{"compound": "low-density non-crystalline InGaZnO₄ (mass density 5.24 g/cm³)", "system": "O atom (neighbours Ga at 1.87 Å (which has 4 O), In at 2.02 Å (4 O), Zn at 2.17 Å (4 O); 1.84 Å from the defect) at an O vacancy (charge +2; the missing O was bonded to 1 In, 2 Ga and 1 Zn; nearest metals Ga at 1.9 Å, Ga at 2.0 Å, Zn at 2.1 Å, In at 2.5 Å and Zn at 3.7 Å), 1 eV broadening, energies calibrated against the measured ZnO peak", "method": "r2SCAN with a full core hole", "remark": "such values missed their lab check; a learned potential made the glass; includes a lasting rearrangement of the glass", "E_onset (O K-edge, σ = 0.25 Mb) [eV]": 530.68, "absorption-weighted mean photon energy ⟨E⟩ at the O K edge from 528 to 548 eV [eV]": 538.44, "O K-edge NEXAFS peak position (1st of 3) [eV]": 532.9, "absorption peak position E_peak at the O K edge (peak 2 of 3) [eV]": 536.3, "E_peak (O K-edge absorption, peak 3 of 3) [eV]": 543.8}